According to HSE06-D3(BJ)//r2SCAN+rVV10, the etch step (*CH2)2(*O)SiF + HF(g) + H2O(g) → (*CH2)2SiF2 + *OH + H2O(g) (HF breaking the Si-O back bond, with H2O as the proton's relay; CH2 in place of two of the site's O neighbours) on α-cristobalite SiO2(101) with 4.9 single silanols per nm² (1.63 nm² cell) (remark: not checked against measurements) has a co-adsorption energy of both molecules before reaction (negative if bound) of -1.32 eV, a reaction energy (from the separated reactants to the separated products) of 0.04 eV, a reaction energy (from the separated reactants to the separated products, at the best site found) of -0.04 eV and a reaction energy (from the separated reactants to the adsorbed products, before desorption) of -0.59 eV.
At the RPBE//r2SCAN+rVV10 level, the etch step (*N)2(*NH)SiF + HF(g) + H2O(g) → (*N)(*NH)SiF2 + *NH + H2O(g) (HF breaking the Si-N back bond (to *N), with H2O as the proton's relay) on β-Si3N4(0001) with 6.0 NH2 and 6.0 NH per nm² (1.50 nm² cell) (remark: not checked against measurements) shows a co-adsorption energy of both molecules before reaction (negative if bound) of -0.60 eV, a reaction energy (from the separated reactants to the separated products) of 0.87 eV, a reaction energy (from the separated reactants to the separated products, at the best site found) of 0.13 eV and a reaction energy (from the separated reactants to the adsorbed products, before desorption) of 0.69 eV.